DFT results

InLaBaSe4 (space group P21) was studied in r2SCAN+rVV10, where its shear modulus equals 20 GPa and its Young's modulus equals 50 GPa.
HgCu2SiSe2S2 (space group C2) was studied in DFT-r2SCAN, where its shear modulus equals 28 GPa and its Young's modulus equals 74 GPa.
Within DFT-r2SCAN, Ta5N6 (space group P63/mcm) is found to have a shear modulus of 178 GPa and a Young's modulus of 449 GPa.
Within DFT-r2SCAN, GaCaN (space group P4/nmm) is found to have a shear modulus of 57 GPa and a Young's modulus of 139 GPa.
Y2Ni2O7 (space group Fd-3m) was studied in DFT-r2SCAN, where its shear modulus equals 116 GPa and its Young's modulus equals 294 GPa.
NaBa4Sc2B8O18ICl2 (space group P42nm) was studied in DFT-r2SCAN, where its shear modulus equals 26 GPa and its Young's modulus equals 66 GPa.
HfZnN2 (space group Pmc21) was studied in DFT-PBEsol, where its shear modulus equals 46 GPa and its Young's modulus equals 125 GPa.
InNaP (space group C2/m) was studied in DFT-r2SCAN, where its shear modulus equals 17 GPa and its Young's modulus equals 44 GPa.